Computed values

Compound & Space group & System & Method & Remark & Result \\
\hline
atomic fluorine adsorbed on molybdenum (110) with fluorine preadsorbed at 7.1 atoms/nm² & - & slab cell with a surface area of 1.12 nm² & optB88-vdW//rev-vdW-DF2 & the same calculation in rev-vdW-DF2 missed its lab check on clean surfaces; the layer rearranges into a higher form than its reference, and a lower one may exist & energy of adsorption (negative = exothermic) -4.86 eV; E$_{ads}$ − E$_{ads}$(clean surface), positive if weaker 0.32 eV \\
CuAu-ordered GaAlAs2 & P-4m2 & Cr on Ga's site, an ordered alloy & r²SCAN with HSE06 band edges & this method missed its lab check & most positive stable charge state 1 e \\
H-covered Si(001)-2×1 & - & band of the scissor of BH2 bonded to two Ge (one mode per cell) at the reacting site after the step BH3(g) + H* → BH2* + H2(g) (at a surface Ge atom next to Ge), 2.4 nm² cell & r²SCAN+rVV10 & not checked against measurements; this method's intensities are noisy on Si and Ge, and weak ones by twofold or more; the product may have lower forms & surface-normal component of the infrared intensity per cell 9.3 km/mol \\
Hf$_2$Si & #140 & relaxed using the r2SCAN functional & r2SCAN & - & ρλ along the a axis at constant λ 31.6 ×10⁻¹⁶ Ω m²; (ρ₀λ)_c, constant mean free path 11.9 ×10⁻¹⁶ Ω m²; ρ$_{0λ}$ from the directionally averaged conductivity in the constant-mean-free-path approximation 20.4 ×10⁻¹⁶ Ω m² \\
hydrogen-covered Si(001)-(2×1) surface, apart from the reaction site, with one gallium atom in the nearest equivalent top-layer site that has no bond to the reaction site & - & reaction Si2H6(g) → SiH3* + SiH3* (dissociative adsorption) at the two atoms of one dimer (bare Si and bare Si), Ga site unoccupied by H, 2.36 nm² periodic cell & transition-state theory on RPBE//r²SCAN+rVV10 & r2SCAN+rVV10 missed its lab check on barriers & decadic logarithm of the rate per available site in 1/s, from the gas phase over the barrier, at 1 Torr and 400 °C -3.0; decadic logarithm of the rate per available site in 1/s, from the gas phase over the barrier, at 1 Torr and 600 °C -1.8; decadic logarithm of the rate per available site in 1/s, from the gas phase over the barrier, at 1 Torr and 800 °C -1.0; decadic logarithm of the rate per available site in 1/s, from the gas phase over the barrier, at 1 Torr and 1000 °C -0.5 \\
gaseous GaEt & - & name: ethylgallium & B2GP-PLYP-D3(BJ)//ωB97X-D3(BJ) & not checked against measurements & AIE 7.33 eV \\
gas-phase dissociative ionization e⁻ + BMe2(StBu) → BMe(StBu) + CH3⁺ + 2 e⁻ & - & - & B2GP-PLYP-D3(BJ)//ωB97X-D3(BJ) & not checked against measurements & E$_{th}$ (thermochemical, 0 K) 13.87 eV \\
free-standing HfO$_2$ slab (parent phase: tetragonal P42/nmc, orientation: (112), cation layers: 8) & - & Miller indices referred to a 3.6 × 3.6 × 5.2 Å cell, 2 H$_2$O adsorbed per 36 Å² surface cell on each side & r²SCAN+rVV10 & the same calculation in HSE06 missed its lab check; it may have no barrier to the lower form; sensitive to the arrangement of H; only metastable; the k-mesh can miss a band edge & depth of the bulk valence band maximum below the average of the two surface vacuum levels 6.50 eV \\